vdW-DF2 predicts that defect chalcopyrite ZnGa2S4 (space group I-4) has a calculated E_gap of 2.54 eV. RPBE gives hexagonal Ta5Si3 (tantalum silicide) (space group P63/mcm) (on the lattice of Mo5Si3) (remark: doubtful: the average over energy may be far from the value at the Fermi level itself, and can even change the other way) an electronic DOS in a window of about ±0.4 eV centered on the Fermi energy of 0.572 states/eV per atom. PET-OMAD-S (machine-learned potential) predicts that YScAl2N4 (space group Pmm2) (-1.5% uniaxial strain along [100]) has a V/N of 10.5 Å³ per atom. PBE+D3(BJ) gives trigonal Mo2Nb2S5Se3 (space group P3m1) (+2.4% biaxial strain in the (0001) plane, other dimensions held) an elastic strain energy of 14.86 meV/atom and an average in-plane stress (tensile positive) of 5.271 GPa. DFT (LDA) predicts that orthorhombic CdHgZnS3 (cadmium mercury zinc sulfide) (space group Imm2) (+2.25% shear strain between [001] and [100]) has a conduction-band effective mass of 0.08 mₑ. DFT-PBEsol gives hexagonal NbRu4MoC6 (niobium ruthenium molybdenum carbide) (space group P-6m2) a volumetric mass density of 9.250 g/cc, a mean nearest-neighbor separation of 2.140 Å, an a of 2.893 Å, a lattice parameter c of 16.47 Å and a mean distance d_avg of the 6 nearest atoms from the Ru site of 2.145 Å. HSE06+D3(BJ) predicts that orthorhombic Cd4HgS5 (cadmium mercury sulfide) (space group Imm2) (+1% biaxial strain in the (001) plane) has a calculated E_gap of 1.72 eV. DFT-PBEsol predicts that AlNbO4 (space group Pnc2) (-2.25% biaxial strain in the (100) plane) has a longest Al bond length in the first coordination shell of 1.969 Å and a lattice strain perpendicular to the (100) planes of 1.516 %. DFT-PBE gives rhombohedral In5N2Sb3 (space group R3m) an electronic DOS in a window of about ±0.2 eV centered on the Fermi energy of 0.225 states/eV per atom. DFT-PBEsol predicts that monoclinic GeSi3 (space group P2/m) (+1.6% biaxial strain in the (001) plane) has a calculated E_gap of 0.17 eV. hybrid DFT (HSE06) gives hexagonal Cr2SbTe (space group P-6m2) (-1.2% biaxial strain in the (0001) plane) a calculated E_gap of 0.00 eV. rev-vdW-DF2 predicts that TaWTe4 (space group P-6m2) (-3% biaxial strain in the (0001) plane) has a lattice strain perpendicular to the (0001) planes of 1.553 %. MACE-MPA-0 (machine-learned potential) gives a sheet of H2MnO2 a lowest Γ-point phonon frequency excluding acoustic modes (imaginary reported as negative) of 231.1 1/cm. PBE+D3(BJ) gives hexagonal AlBP2 (space group P-6m2) (at 1.5 GPa) an electronic DOS in a window of about ±0.4 eV centered on the Fermi energy of 0.295 states/eV per atom. DFT (r2SCAN) gives orthorhombic MgZnO2 (magnesium zinc oxide) (space group Pmc21) (remark: doubtful: it includes the strain energy of another functional's geometry) a heat of formation of -2.29 eV atom⁻¹. DFT (r2SCAN) predicts that trigonal CMo4N3Zr8 (space group P-3m1) has an a of 3.185 Å, a lattice parameter c of 29.29 Å, a volumetric mass density of 7.537 g/cc, a mean nearest-neighbor separation of 2.448 Å, a minimum first-shell distance around Zr of 2.278 Å and a longest Zr bond length in the first coordination shell of 2.289 Å.